DFT results

* FeMn3 [No. 123]: r2SCAN meta-GGA ΔEf 0.05 eV atom⁻¹
* TeTi3 [No. 140]: r2SCAN meta-GGA cell volume per atom 18.1 Å³/atom
* Cs3Pb4Rh [No. 123]: r2SCAN meta-GGA cell volume per atom 50.5 Å³/atom
* NaTlAg2F6 [P21/c]: r²SCAN+rVV10 net magnetic moment μ 0.00 μ_B/atom
* CdNi2O4 [No. 141]: r²SCAN+U+rVV10 transport spin polarization for the optimal current direction 0.0 %, maximal altermagnetic spin-splitting energy 0.00 eV, average AM spin splitting 0.000 eV, energy by which the lowest altermagnetic ordering is favored over its best non-AM competitor -2.0 meV per magnetic atom
* IIrTe2 [No. 14]: r²SCAN+D4 volumetric mass density 8.35 g/cc
* perovskite F3RbYb: r²SCAN+rVV10 (remark: the magnetic order is undecided) net magnetic moment μ 0.02 μ_B/atom
* AlHfLi3O5 [No. 8]: HSE06 hybrid DFT computed Eg 5.34 eV